Computed values

rhombohedral Ga12InZn6 (No. 166) by DFT (r2SCAN) → CIELAB lightness L* 95, a* (CIELAB colour) 0.00, CIELAB yellow-blue coordinate b* 0.00, CIELAB chroma 1
orthorhombic tungstic oxide (No. 57) by DFT (r2SCAN) → Pugh's ratio B/G 2.26, longitudinal elastic wave velocity (v_l) 6.09 km s⁻¹, transverse elastic wave velocity v_t 3.22 km s⁻¹, average sound velocity 3.59 km s⁻¹, T_D 444 K, minimum lattice thermal conductivity 1.2 W/mK; vs measured: WO3 (phase not stated): Debye temperature = 380 K (1 to 55 K, calorimetric, heat capacity)
tetragonal Ru5V4Ta (No. 123) by DFT (r2SCAN) → mean-field estimate of the ordering temperature 184 K, θ_CW 180 K
monoclinic SnY6As2Te3 (No. 12) by r2SCAN+rVV10 → real relative permittivity (n² − k²) at 633 nm 6.0, ε″(633 nm) 7.7
La3Ir2Pt2Si4 (Immm) by DFT (r2SCAN) → elastic constant C11 185 GPa, elastic constant C12 112 GPa, elastic constant C13 93.1 GPa, elastic constant C22 226 GPa, elastic constant C23 111 GPa, elastic constant C33 224 GPa
monoclinic Pd2CoF9 (No. 5) by r2SCAN+U → depth of the other spin channel's band edge below the valence band maximum 1.12 eV, CBM offset between the two spin channels 0.32 eV
Cr2MnRu (Pmmm) by DFT (r2SCAN) → Mn atomic magnetic moment μ(Mn) 3.49 Bohr magnetons
MgHf3Rh4 (R-3m) by DFT (r2SCAN) → computed band gap with SOC 0.00 eV
YSc6Se8 (Fm-3m) by DFT (r2SCAN) → 4d orbital population per Y atom (occupied states) 2.1, 3d orbital population per Sc atom (occupied states) 1.9, centre of gravity of the occupied Sc 3d states with respect to the Fermi energy -3.41 eV, 4p orbital population per Se atom (occupied states) 4.7, centre of gravity of the occupied Se 4p states with respect to the Fermi energy -4.75 eV
Rb2(C6HO4Cl2)2(C6H2O4Cl2)·6H2O (P-1) by r2SCAN+rVV10 shifted to the HSE06 gap → n (λ = 589 nm, E at 37° to a) 2.35, n (λ = 589 nm, E at 54° to a) 2.32, index of refraction at 589 nm for light polarized 38° from the c-axis 2.97
monoclinic Pu2ScTl3S6 (No. 12) by r2SCAN+rVV10 → effective mass of holes in the b direction 27 m_e
CsAgPaTe4 (P21/m) by r2SCAN+rVV10 → Bader volume averaged over Cs sites 37.5 Å3, Bader volume averaged over Ag sites 21.6 Å3, Bader volume averaged over Pa sites 22.2 Å3, Bader volume averaged over Te sites 39.0 Å3